Relaxed structures from a DFT study of the reaction Si-O + CH3OH → Si-OCH3 + H-O of one molecule with one Si-O bond in borophosphosilicate glass with three B and two P to 14 Si (modelled as Si28B6P4O75)

They can include metastable forms, forms that only their symmetry keeps from distorting, and reference structures, such as a clean host or a free molecule. Many lattices were held, and may come from another functional. Learned potentials proposed many of the starting structures, and made any amorphous part.

A cell of the film with the gas or its products, at a minimum along the reaction's path (6 B, 1 C, 4 H, 76 O, 4 P and 28 Si atoms), relaxed in r2SCAN+rVV10:
119
Lattice="11.586 -0.1033 0.2494 -0.1051 11.793 0.2544 0.2481 0.2535 11.7058" pbc="T T T"
O 8.752 1.312 0.245
Si 7.644 2.479 0.416
O 0.205 6.537 0.791
Si 1.8 6.737 0.752
O 2.103 8.354 0.848
O 6.369 1.882 1.203
O 8.18 3.771 1.191
O 9.888 8.296 1.212
Si 5.9 10.435 1.196
O 7.488 10.783 1.164
B 6.07 7.692 1.439
O 0.809 10.381 1.419
O 5.628 8.941 1.729
Si 10.538 6.976 1.884
O 2.521 5.941 1.952
O 2.483 0.465 2.084
O 9.446 5.838 2.072
O 11.472 0.833 2.157
O 5.226 11.416 2.29
Si 5.641 1.165 2.429
O 10.424 3.31 2.426
Si 9.122 4.287 2.389
O 5.908 6.734 2.393
Si 0.904 11.617 2.474
O 4.242 1.909 2.708
O 8.969 1.214 2.998
B 3.042 1.327 2.973
Si 10.488 1.799 2.997
O 11.146 7.457 3.348
Si 2.625 5.609 3.528
H 8.483 7.635 3.713
O 6.496 1.263 3.807
O 8.279 4.221 3.77
Si 5.448 6.67 3.948
O 0.637 10.953 3.917
O 2.161 4.151 3.991
O 4.137 5.748 4.02
O 2.401 1.625 4.142
H 9.287 9.179 4.132
O 1.61 6.701 4.242
Si 8.004 0.957 4.29
P 0.037 6.637 4.282
O 7.235 9.156 4.326
C 8.506 8.471 4.412
O 11.045 5.198 4.497
O 10.99 1.795 4.551
O 4.972 8.019 4.714
H 7.81 10.53 4.667
O 6.731 6.137 4.762
Si 2.661 2.98 4.994
Si 7.573 4.796 5.1
B 1.265 10.588 5.061
O 8.143 11.304 5.173
O 2.6 10.789 5.258
O 4.2 3.202 5.393
H 8.682 8.1 5.424
Si 5.99 9.079 5.389
O 8.532 1.914 5.498
O 5.184 10.475 5.548
O 6.485 3.762 5.635
O 11.273 7.37 5.782
Si 10.102 1.876 5.893
O 0.492 9.961 6.004
B 5.392 3.092 6.059
O 8.693 5.188 6.221
O 1.759 2.904 6.328
Si 3.791 10.717 6.355
Si 0.4 8.473 6.598
O 10.406 3.186 6.747
O 10.486 0.597 6.838
O 6.535 8.612 6.837
O 1.869 7.93 6.941
O 3.936 0.269 6.966
O 5.518 2.311 7.163
Si 9.556 4.407 7.347
O 3.607 9.492 7.391
B 2.865 8.427 7.75
Si 1.694 2.484 7.883
O 0.876 1.068 8.027
Si 4.489 1.392 8.001
O 8.653 9.612 8.021
O 10.758 5.26 8.077
O 11.008 8.369 8.111
Si 7.106 9.161 8.244
P 10.941 0.567 8.341
O 3.17 2.224 8.482
O 8.515 3.909 8.457
O 0.875 3.637 8.669
Si 10.035 9.435 8.812
O 6.221 10.394 8.78
O 5.982 4.513 8.919
O 1.191 6.041 8.923
O 3.128 7.816 8.936
O 10.887 10.829 8.888
O 3.72 5.24 8.996
O 5.328 0.839 9.261
O 10.155 1.355 9.277
P 11.67 4.838 9.297
O 7.081 7.99 9.332
B 5.023 5.337 9.415
Si 2.669 6.375 9.502
Si 7.47 4.314 9.591
Si 6.184 11.436 10.023
O 7.869 5.722 10.312
O 5.33 6.323 10.331
O 9.759 8.897 10.313
O 7.74 11.793 10.383
Si 6.831 6.946 10.521
O 10.98 4.748 10.57
O 7.34 3.149 10.673
O 2.618 6.399 11.097
O 0.51 9.449 11.094
O 2.717 10.718 11.155
O 5.573 10.835 11.397
Si 10.481 9.475 11.637
O 10.039 11.016 11.775
Si 8.635 11.835 11.755
P 1.767 9.932 11.913
O 6.924 7.657 11.954

A cell of the film after the reaction (6 B, 1 C, 4 H, 76 O, 4 P and 28 Si atoms), relaxed in r2SCAN+rVV10:
119
Lattice="11.586 -0.1033 0.2494 -0.1051 11.793 0.2544 0.2481 0.2535 11.7058" pbc="T T T"
P 1.533 9.821 0.299
Si 7.438 2.585 0.449
Si 1.644 6.832 0.794
O 0.049 6.734 0.936
O 2.033 8.437 0.893
Si 5.852 10.327 0.948
O 7.419 10.814 0.982
O 8.057 3.887 1.137
O 9.782 8.543 1.22
O 6.275 1.948 1.376
B 6.048 7.562 1.395
O 0.896 10.577 1.52
O 5.721 8.868 1.605
O 0.064 1.263 1.818
Si 10.324 7.185 1.923
O 5.034 11.357 1.871
O 2.413 6.008 1.957
O 9.213 6.047 1.957
O 10.438 3.624 2.222
Si 1.064 0.077 2.276
O 2.593 0.601 2.303
Si 9.032 4.463 2.281
Si 5.732 0.847 2.414
O 5.881 6.673 2.409
H 8.692 10.348 2.436
O 9.066 1.565 2.766
Si 10.583 2.132 2.826
O 9.153 10.8 3.156
B 3.204 1.308 3.296
O 4.55 1.495 3.304
O 6.884 0.352 3.423
O 10.78 7.596 3.458
Si 8.483 0.262 3.57
Si 2.487 5.845 3.57
O 8.276 4.345 3.706
H 8.377 8.33 3.91
Si 5.431 6.804 3.96
O 0.544 11.274 3.973
O 3.932 6.24 4.112
O 1.353 6.905 4.125
O 2.138 4.4 4.171
O 2.461 1.856 4.3
O 11.002 2.089 4.404
O 10.915 5.22 4.364
P 11.384 6.587 4.505
O 5.363 8.319 4.483
O 6.511 6.012 4.84
C 8.476 8.815 4.888
H 9.45 9.291 4.946
Si 7.485 4.739 5.042
O 7.475 9.845 5.009
O 8.968 0.499 5.102
B 1.094 10.684 5.064
Si 2.646 3.215 5.152
O 6.563 3.48 5.444
O 2.402 10.88 5.413
O 4.186 3.507 5.54
Si 6.027 9.342 5.525
Si 10.1 1.528 5.62
H 8.371 8.06 5.673
O 4.995 10.567 5.718
O 0.272 9.854 5.781
O 11.068 7.236 5.873
B 5.399 3.073 6.015
O 8.503 5.116 6.265
O 9.495 2.747 6.439
O 1.733 3.064 6.489
Si 0.277 8.432 6.526
Si 3.598 10.777 6.504
O 11.042 0.656 6.635
O 1.783 7.954 6.809
O 6.33 8.563 6.933
O 3.747 0.324 7.123
O 5.494 2.228 7.074
Si 9.205 4.063 7.29
O 3.391 9.549 7.539
B 2.626 8.466 7.777
O 10.614 4.662 7.916
Si 4.463 1.451 8.039
Si 1.744 2.534 8.021
O 8.631 9.573 7.975
O 11.006 8.407 8.124
P 11.104 0.613 8.2
O 1.034 1.052 8.186
Si 7.057 9.213 8.218
O 8.155 3.712 8.449
O 6.252 10.576 8.526
O 3.242 2.38 8.578
Si 10.021 9.492 8.777
O 10.882 10.887 8.778
O 10.169 1.467 8.92
O 0.847 3.539 8.917
O 5.623 4.467 8.9
O 0.826 5.965 8.875
O 3.397 5.316 8.978
O 2.675 7.868 8.992
O 5.316 0.909 9.291
P 11.422 4.632 9.271
B 4.723 5.401 9.325
Si 7.134 4.277 9.535
Si 2.283 6.386 9.495
O 6.986 8.23 9.47
Si 6.195 11.47 9.864
O 7.627 5.75 10.016
O 5.116 6.47 10.103
O 7.732 11.875 10.23
O 9.781 9.047 10.31
Si 6.646 6.971 10.394
O 10.617 4.639 10.478
O 6.975 3.275 10.774
O 2.281 6.427 11.098
O 5.638 10.602 11.112
O 0.495 9.67 11.183
O 2.78 10.801 11.25
Si 8.665 0.169 11.371
Si 10.461 9.678 11.633
O 10.007 11.226 11.697
O 8.793 1.698 11.818
O 6.803 7.386 11.923

A cell of the film with the gas or its products, at a minimum along the reaction's path (6 B, 1 C, 4 H, 76 O, 4 P and 28 Si atoms), relaxed in r2SCAN+rVV10:
119
Lattice="11.5217 0.0742 -0.0318 0.0749 11.6752 -0.374 -0.0308 -0.3733 11.58" pbc="T T T"
O 4.086 10.187 0.134
O 1.993 3.276 0.249
O 4.232 7.507 0.233
Si 7.258 0.615 0.337
Si 8.464 8.082 0.32
O 2.1 0.198 0.428
Si 3.581 3.53 0.43
O 6.59 10.913 0.415
O 9.232 9.484 0.504
Si 0.552 0.598 0.595
O 1.895 6.484 0.554
O 8.818 0.444 0.721
O 3.927 5.085 0.731
P 3.4 6.545 0.931
O 11.268 11.168 0.855
O 9.198 5.002 1.035
Si 9.674 10.909 1.084
O 6.544 1.828 1.157
Si 5.21 10.586 1.204
B 1.099 3.136 1.283
O 0.368 1.988 1.402
O 4.085 2.749 1.74
O 8.181 7.371 1.757
Si 5.298 1.807 2.197
O 1.022 4.096 2.248
O 4.731 0.304 2.335
Si 8.719 5.912 2.266
O 5.46 9.517 2.397
O 3.323 6.74 2.501
O 9.331 10.958 2.663
O 7.513 5.159 3.033
O 10 6.156 3.221
O 5.783 2.356 3.649
O 5.262 5.351 3.598
B 5.313 9.703 3.749
Si 1.393 3.972 3.812
B 6.545 5.759 3.784
Si 3.78 5.895 3.82
Si 10.185 11.148 4.011
O 11.239 0.589 4.11
O 2.824 4.645 4.086
O 1.556 2.411 4.165
O 4.19 10.304 4.242
O 10.884 9.746 4.434
O 6.847 6.769 4.632
O 6.276 9.309 4.617
O 0.278 4.728 4.699
Si 10.539 5.817 4.689
Si 0.941 1.158 4.958
O 3.634 6.906 5.11
O 8.707 8.512 5.149
O 2.024 0.009 5.238
O 4.288 1.206 5.247
P 5.639 1.971 5.152
Si 3.646 11.449 5.219
O 6.72 0.829 5.326
Si 7.153 8.17 5.325
O 10.988 7.23 5.361
O 9.35 5.071 5.495
Si 10.266 8.679 5.48
O 9.14 -0.061 5.594
O 8.672 2.516 5.948
O 5.794 3.08 6.076
Si 8.11 1.023 6.186
O 0.383 1.719 6.358
Si 9.054 3.937 6.604
P 4.128 6.621 6.584
O 5.263 5.716 6.709
O 3.815 11.115 6.785
O 6.865 8.158 6.925
O 10.448 9.299 6.956
O 4.46 8.053 7.127
O 10.476 3.704 7.385
O 1.563 3.869 7.438
O 2.845 6.136 7.353
Si 0.349 2.832 7.489
H 9.541 6.554 7.48
O 7.812 0.733 7.729
O 8.019 4.542 7.65
B 5.762 8.074 7.716
H 11.12 7.336 7.777
O 6.03 10.757 8.148
C 10.267 6.852 8.241
Si 2.593 4.794 8.277
Si 10.251 10.132 8.306
O 10.793 -0.041 8.387
H 10.619 4.926 8.449
Si 4.504 -0.163 8.532
O 4.761 1.435 8.497
O 3.929 3.967 8.534
Si 7.479 11.406 8.556
O 8.681 10.303 8.711
O 0.403 2.038 8.917
H 9.775 7.528 8.938
O 10.727 5.736 8.983
O 5.827 8.016 9.058
Si 4.884 2.869 9.227
Si 7.497 4.552 9.182
O 6.393 3.391 9.335
P 10.821 1.14 9.431
O 3.682 11.099 9.437
O 11.107 9.463 9.49
O 6.855 5.972 9.587
O 9.524 1.742 9.68
O 1.956 5.258 9.673
B 6.597 7.271 9.908
B 0.676 8.715 10.034
O 8.782 4.3 10.128
O 1.881 9.338 10.184
O 7.096 0.473 10.332
O 0.528 7.417 10.382
O -0.007 0.417 10.663
O 4.328 2.629 10.73
Si 2.953 10.416 10.714
Si 0.957 5.913 10.762
O 7.09 7.887 11.024
O 9.414 6.725 11.083
O 11.329 4.948 11.229
Si 9.705 5.128 11.155

A cell of the film with the gas or its products, at a minimum along the reaction's path (6 B, 1 C, 4 H, 76 O, 4 P and 28 Si atoms), relaxed in r2SCAN+rVV10:
119
Lattice="11.5217 0.0742 -0.0318 0.0749 11.6752 -0.374 -0.0308 -0.3733 11.58" pbc="T T T"
O 6.172 10.963 0.142
O 4.029 7.593 0.206
O 3.612 10.343 0.209
Si 7.036 0.597 0.286
O 1.903 3.374 0.258
Si 3.5 3.591 0.425
Si 8.386 7.995 0.4
Si 0.193 0.724 0.483
O 3.938 5.135 0.711
O 1.814 6.373 0.693
O 9.093 9.411 0.683
O 11.044 11.245 0.811
O 8.489 0.323 0.92
P 3.343 6.564 0.965
O 6.343 1.843 1.072
O 9.336 4.919 1.123
Si 4.903 10.652 1.112
Si 9.505 10.872 1.2
B 1.055 3.166 1.323
O 0.317 2.026 1.434
O 3.934 2.797 1.753
O 8.101 7.212 1.799
Si 5.153 1.845 2.17
O 5.274 9.547 2.238
O 4.576 0.351 2.344
O 1.001 4.1 2.315
Si 8.744 5.808 2.336
O 3.368 6.764 2.528
O 9.353 10.94 2.802
O 7.558 5.008 3.088
O 10.006 6.151 3.284
O 5.697 2.428 3.581
O 5.322 5.415 3.633
B 5.272 9.633 3.608
B 6.635 5.686 3.848
Si 3.828 5.92 3.848
Si 1.43 3.999 3.865
O 2.878 4.66 4.086
Si 10.244 11.163 4.119
O 11.273 0.626 4.213
O 1.583 2.449 4.251
O 6.299 9.104 4.316
O 4.242 10.244 4.265
O 10.967 9.771 4.542
Si 10.552 5.803 4.75
O 7.055 6.649 4.703
O 0.347 4.792 4.76
Si 0.995 1.187 5.048
O 6.898 0.918 5.077
P 5.728 1.978 5.07
O 3.645 6.935 5.129
O 8.727 8.59 5.122
O 2.101 0.037 5.219
O 4.429 1.142 5.245
Si 7.187 8.147 5.244
Si 3.714 11.428 5.2
O 10.977 7.236 5.419
O 9.384 5.04 5.549
Si 10.272 8.7 5.535
O 9.215 -0.072 5.726
O 8.791 2.499 6.039
O 5.895 3.057 6.028
Si 8.134 1.04 6.168
O 0.498 1.713 6.485
P 4.146 6.643 6.602
Si 9.161 3.921 6.704
O 5.298 5.755 6.692
O 6.837 8.273 6.823
O 3.855 11.098 6.765
O 10.447 9.229 7.044
H 0.231 6.845 7.131
O 4.465 8.068 7.167
O 10.61 3.813 7.419
O 2.871 6.138 7.359
H 9.625 6.703 7.381
O 7.492 0.649 7.575
Si 0.405 2.859 7.603
O 1.681 3.812 7.598
O 8.045 4.473 7.703
B 5.797 8.1 7.681
O 0.101 6.672 8.075
C 10.221 6.624 8.291
O 5.948 10.725 8.311
Si 2.654 4.844 8.355
Si 10.217 10.08 8.377
Si 4.452 -0.161 8.546
O 4.697 1.444 8.53
Si 7.409 11.429 8.526
O 10.948 -0.165 8.583
O 4.031 4.069 8.602
H 10.039 5.643 8.718
O 8.646 10.369 8.655
O 9.366 1.779 8.89
O 0.36 2.02 9.028
H 9.893 7.384 8.996
O 5.949 7.974 9.008
Si 7.508 4.472 9.217
P 10.636 1.198 9.301
Si 4.875 2.871 9.269
O 6.41 3.312 9.41
O 3.56 11.092 9.385
O 6.865 5.894 9.625
O 10.898 9.329 9.628
O 2.06 5.357 9.759
B 6.623 7.205 9.905
O 1.755 9.263 9.949
B 0.546 8.632 10.044
O 8.796 4.241 10.184
O 7.175 0.554 10.302
O 0.459 7.409 10.609
Si 2.664 10.447 10.551
O 4.248 2.639 10.75
O 10.705 0.894 10.811
Si 0.997 5.923 10.828
O 11.283 4.952 10.93
O 7.041 7.806 11.065
Si 9.688 5.077 11.22
O 9.369 6.664 11.164
O 1.596 -0.079 11.506

A cell of the film after the reaction (6 B, 1 C, 4 H, 76 O, 4 P and 28 Si atoms), relaxed in r2SCAN+rVV10:
119
Lattice="11.5217 0.0742 -0.0318 0.0749 11.6752 -0.374 -0.0308 -0.3733 11.58" pbc="T T T"
O 1.966 3.434 0.162
O 2.617 7.279 0.245
O 4.05 10.179 0.15
Si 3.563 3.645 0.285
Si 8.736 8.323 0.321
Si 7.23 0.701 0.374
O 2.162 0.363 0.511
O 3.944 5.207 0.502
O 6.565 10.993 0.451
Si 0.594 0.738 0.611
O 9.549 5.269 0.674
O 5.135 7.402 0.684
O 9.211 9.783 0.736
O 8.78 0.665 0.836
P 3.894 6.697 0.946
O 11.288 11.406 0.988
O 6.46 1.91 1.139
B 1.108 3.298 1.216
Si 5.174 10.66 1.213
O 0.326 2.18 1.288
Si 9.692 11.206 1.25
O 4.063 2.902 1.627
O 8.368 7.44 1.634
Si 8.856 5.929 2.002
Si 5.198 1.891 2.149
O 4.599 0.395 2.249
O 1.097 4.218 2.22
O 5.447 9.633 2.426
O 3.416 6.679 2.451
O 7.541 5.159 2.573
O 9.385 11.31 2.825
O 9.99 5.957 3.155
O 5.364 5.274 3.45
B 6.664 5.696 3.483
O 5.65 2.349 3.645
Si 1.43 3.991 3.785
Si 3.897 5.83 3.764
B 5.234 9.647 3.773
O 1.534 2.397 4.039
O 2.882 4.635 4.092
Si 10.135 11.297 4.243
O 4.115 10.242 4.286
O 7.069 6.629 4.391
O 10.841 9.856 4.523
O 11.099 0.85 4.635
O 6.116 9.071 4.62
O 0.308 4.724 4.691
Si 10.501 5.741 4.662
O 3.811 6.892 5.018
O 8.661 8.574 5.021
Si 1.028 1.293 5.108
P 5.478 1.926 5.138
O 1.931 -0.035 5.248
O 4.129 1.162 5.194
Si 7.169 8.014 5.197
Si 3.554 11.393 5.238
O 6.532 0.754 5.342
O 10.886 7.209 5.271
Si 10.205 8.672 5.444
O 9.36 5.004 5.544
O 8.96 -0.109 5.774
O 8.386 2.518 5.78
O 5.606 3.014 6.085
Si 7.911 1.038 6.204
O 1.031 2.062 6.518
P 4.215 6.529 6.501
Si 8.944 3.82 6.573
O 5.324 5.593 6.612
O 6.952 7.902 6.808
O 3.768 11.082 6.81
O 10.382 9.159 6.978
O 2.869 6.044 7.141
O 4.559 7.904 7.168
O 10.282 3.248 7.259
Si 0.289 2.967 7.603
O 7.963 4.359 7.702
B 5.902 7.861 7.673
O 7.665 0.874 7.782
O 0.976 4.404 7.791
H 9.138 6.231 7.923
H 10.924 6.221 7.909
O 3.345 3.509 8.135
Si 2.472 4.843 8.184
Si 10.219 10.119 8.245
O 6.023 10.717 8.164
O 10.846 -0.066 8.341
O 4.844 1.395 8.436
Si 4.509 -0.18 8.526
C 10.035 6.327 8.531
O 8.666 10.37 8.627
Si 7.364 -0.228 8.935
O 5.735 3.968 8.943
O 0.388 2.066 8.976
Si 4.584 2.887 8.979
H 10.041 7.309 8.995
O 6.042 7.793 9.004
Si 7.267 4.405 9.171
P 10.888 1.078 9.431
O 10.033 5.284 9.537
O 11.057 9.455 9.451
O 3.715 11.186 9.483
O 2.502 5.44 9.679
O 9.562 1.587 9.754
O 7.282 5.918 9.772
O 0.892 7.491 9.846
B 6.948 7.225 9.872
B 0.74 8.843 9.852
H 8.576 2.776 10.086
O 1.798 9.6 10.222
O 7.889 3.451 10.285
O 7.097 0.473 10.359
O 4.178 2.679 10.544
O 0.091 0.339 10.637
Si 1.588 6.307 10.681
O 7.525 8.04 10.806
Si 2.96 10.558 10.77
Si 10.339 5.678 11.082
O 10.021 7.255 11.263
O 0.424 5.426 11.367
